First-principles data

1. m-HfO2, H-S pair (H_i–S_O), charge +3, at a 3-fold site of O, C1 symmetry, local vibrational mode: the highest of 2, mainly a stretch of O-H: HSE06 at r2SCAN's lattice ω_harm 3579 cm⁻¹
2. Cu atom inserted into amorphous Sc2O3, charge +1, mean over cells' lowest sites: r²SCAN (remark: a learned potential made the glass) q_Bader(Cu) 0.60 e, total spin magnetic moment 0 Bohr magnetons
3. cleavage of bromine from surface-bound AlBrI2, with AlI2 and Br both staying adsorbed, on Al3Ta(110) terminated by aluminum: r2SCAN+rVV10//rev-vdW-DF2 (remark: this method puts whole depositions too far uphill) surface reaction energy ΔE, each adsorbate in its own cell 0.37 eV
4. reaction Ru(EtCp)(dmpd)* → Ru(cyclo[C(CHCH3)CHCHCHCH])(dmpd)* + H* on Ru(0001) precovered with 10.1 H per nm², 1.59 nm² cell, dmpd: 2,4-dimethylpentadienyl: harmonic transition-state theory on rev-vdW-DF2 (remark: this method missed its lab check on clean surfaces' barriers; the search may have missed a lower arrangement of the layer; may be too fast, as any rise to the separated fragments isn't counted) lg(k_fwd/s⁻¹) at 200 °C 8.5, lg(k_fwd/s⁻¹) at 300 °C 9.2, lg(k_fwd/s⁻¹) at 400 °C 9.7
5. alpha-quartz SiO2, O-site C (C_O), net spin 1 μB at charge +1 and 2 μB at charge 0, in a metastable form at charge +1: DD-r2SCAN (remark: one charge is never the lowest (negative U); such barriers missed their lab check, and real ones can be far lower) classical h⁺ capture barrier (CCD curve crossing, q_initial = 0) 0.66 eV, Marcus barrier height for hole trapping at the defect with charge 0 0.48 eV
6. neutral Sc atom interacting with a neutral I atom in vacuum, lowest electronic state found, relative to the separate atoms: scalar-relativistic PBE0 (remark: not checked against measurements) E_int at R = 2 Å 0.760 eV, E_int at R = 2.2 Å -1.882 eV, E_int at R = 2.4 Å -3.063 eV
7. gas-phase reaction TiEtCl3 → TiCl3 + Et: PBE0-D3(BJ) bond dissociation enthalpy, ΔH_298 198.8 kJ mol⁻¹, ΔrS(298 K, 1 bar) 177 J/(mol K)
8. hydroxylated ZrO2(-111) in the monoclinic phase, with 4.5 bridging OH/nm², reaction O-H* + HfCp(OMe)3 → O-Hf(C5H5)(OMe)2* + MeOH (HfCp(OMe)3 = (cyclopentadienyl)trimethoxohafnium), 1.33 nm² cell: ωB97M-V//r2SCAN+rVV10 (remark: not checked against measurements) final-state energy with products adsorbed, relative to reactants at infinite separation -3.27 eV, reaction energy between isolated reactants and isolated products -2.75 eV, product desorption energy 0.52 eV
9. amorphous InGaO_x (In/Ga = 1/5), Ga atom (neighbours O at 1.81, 1.86, 1.87 and 1.89 Å; nearest metal In at 2.92 Å; 3.98 Å from the defect) at an O vacancy (charge +1; the missing O was bonded to 1 In and 2 Ga; nearest metals Ga at 1.9 Å, In at 2.2 Å, Ga at 2.4 Å, Ga at 3.4 Å and Ga at 3.7 Å): r²SCAN (remark: a learned potential made the glass; this form is never the stable one in HSE06) s-projected atomic spin population (PAW sphere) 0.004 electrons, p component of the local spin magnetization in the PAW sphere 0.002 electrons, d-orbital spin population in the atom's PAW sphere 0.001 electrons
10. Ti-substituted Pca2₁ HfO2, 3.12% of cation sites, stress-free, one quasi-random Hf31TiO64 cell, uniform polarization reversal with the polar and spacer layers swapping roles: r²SCAN (remark: the same calculation in r2SCAN+rVV10 missed its lab check; real films switch at far lower fields) forward-switching intrinsic Ec, from the steepest gradient of the energy–polarization path 18.0 MV/cm, backward-switching intrinsic Ec, from the steepest gradient of the energy–polarization path 18.0 MV/cm
11. third transition state in the aqueous cleavage of the Si-N bond of SiH(NH2)2-NHSiH3 (a cluster model of hydrogen-rich nitride or polysilazane) by HF with H3O⁺, 3 further explicit waters, etchant at 1 mol/L, its parts already together, associative path; at this point: 3 H transfers: B3LYP-D4/C-PCM d(Si–N) for the bond to the leaving group 1.836 Å, absolute value of the imaginary frequency 323 cm⁻¹
12. gas-phase reaction SiH → Si + H: r2SCAN-D4//PBE0-D3(BJ) bond dissociation enthalpy, ΔH_298 294.3 kJ mol⁻¹
13. gas-phase reaction TaCl5(AsH3) → TaCl5 + AsH3: a collision-limit estimate on PBE0-D3(BJ) (remark: not checked against measurements) log10 of the upper-bound first-order rate constant (s⁻¹) in the high-pressure limit at 200 °C 12.3
14. wz-AlN:Mg,Ti with 12.5% Mg and 12.5% Ti as percentages of all cation sites, stress-free, one quasi-random Al36Mg6Ti6N48 cell, single domain: HSE (remark: the same calculation in r2SCAN+rVV10 missed its lab check) d33 10.3 pm/V, d31 -3.7 pm/V, d15 -2.1 pm/V, thin-film piezoelectric coefficient d33,f along c, substrate-clamped 7.04 pm/V
15. N2O on Ge(100)-(2×1) with each dimer atom capped by a single H, coverage 0.78 per nm², intact: r2SCAN+rVV10 minimum non-bonding separation of adsorbate O from surface Ge 3.41 Å, largest change in N-O bond length on adsorption 0.003 Å, largest change in d(N–N) from the free to the adsorbed molecule -0.001 Å
16. the aqueous conversion of [WO(HO2)(H2O2)(O2)(OH)] (pentagonal bipyramidal, singlet, ligand bound by 3 O and 2 OH, protonated at O and coordinated O ×2) to [WO(HO2)2(O2)(H2O)] (pentagonal bipyramidal, singlet, ligand bound by 4 O and 1 OH, protonated at O and coordinated O), balanced by liquid water; ligand, in any protonation state: peroxide: ωB97M-V/SMD//B3LYP-D4 with 12 explicit outer waters and a learned potential's vibrations (remark: not checked against measurements; unsure by about 10 kJ/mol) ΔG°(25 °C) 7.0 kJ mol⁻¹